DFT results

Crystal & Symmetry & System & Theory & Remark & Result \\
\hline
WC-type TaN & - & Ga$_{\mathrm{Ta}}$ center, 1 out of 18 & r2SCAN+SOC & - & electronic density of states near the Fermi level (within about 0.4 eV) 0.219 states/eV per atom \\
TlNbOF$_4$(1 0 0) slab & No. 5 & film 9.3 angstroms in thickness & DFT (PBEsol) & - & CBM depth below vacuum 3.92 eV \\
Sc2Pt4AlSi3 & P-4m2 & Ge substituting for Si (8-fold site), 1 in 12 & DFT (r2SCAN) & - & substitution energy 0.50 eV \\
In3GaTe3Se & P1 & - & DFT (PBEsol) & - & electronic density of states near the Fermi level (within about 0.4 eV) 0.407 states/eV per atom \\
ScPtNiGa & P63mc & (10-10) surface, 14.4 Å film & HSEsol & - & calculated band-gap energy 0.00 eV \\
Eu$_2$Sn$_2$O$_7$ pyrochlore & - & N$_{\mathrm{O}}$ center (next to 4 Eu), 1 out of 28 & DFT (PBEsol) & - & electronic density of states near the Fermi level (within about 0.4 eV) 0.754 states/eV per atom; electron spin polarization in an energy window around E$_F$ 99.84 %; net spin magnetization integrated over the cell 47 μB; maximum local spin moment 6.067 μB \\
intermetallic Ti$_4$Mo(0 1 0) slab & No. 11 & film 8.7 angstroms in thickness & hybrid DFT (HSE06) & - & electronic density of states near the Fermi level (within about 0.2 eV) 0.790 states/eV per atom \\
MgZn2N2 & P-3m1 & (10-11) surface, 10.2 Å film & r2SCAN+D3(BJ) & - & CBM depth below vacuum 3.17 eV \\
GaI$_2$ (gallium iodide) & No. 5 & (1 0 0) surface, film 16.5 angstroms in thickness & HSE12s & - & calculated band-gap energy 3.35 eV \\
Ga2SeS & R3m & - & rev-vdW-DF2 & - & effective mass of electrons 0.15 mₑ \\
TaIr2Cu & I4/mmm & neutral Ir vacancy, 32-atom cell, from the pure elements & hybrid DFT (HSE06) & doubtful: it includes the strain energy of another functional's geometry & defect formation enthalpy ΔH$_f$ 2.91 eV \\
Cs2PdS2 & Immm & Cl substituting for S, 1 in 14 & r2SCAN+D3(BJ)-ATM & - & calculated HOMO-LUMO gap 0.475 eV \\